Simulation summary

When a Ga atom (bonded to 4 O; 3.34 Å from the defect) at interstitial H (charge -1; as H on metal; nearest metals In at 1.9 Å, In at 2.0 Å, Ga at 3.2 Å, Ga at 3.3 Å and Ga at 3.4 Å) in amorphous InGaZnO₄ (a-InGaZnO₄) is calculated with r2SCAN meta-GGA (remark: not checked against measurements; a learned potential made the glass; usually not the lowest form at this charge; includes a lasting rearrangement of the glass; without the cell's charged background, about 0.2 eV higher per unit of positive charge; with the core hole its sign may differ), the initial-state chemical shift of the Ga 1s binding energy from its mean in the defect-free film is -0.27 eV and the Ga 1s BE shift (initial state only, same atom, defective minus pristine) is -0.15 eV.